Calculated properties

Ge6O (P-31c) by PBEsol → a 5.336 Å, c-axis length 9.403 Å, density ρ 6.471 g/cm3, mean nearest-neighbour (NN) spacing 2.331 Å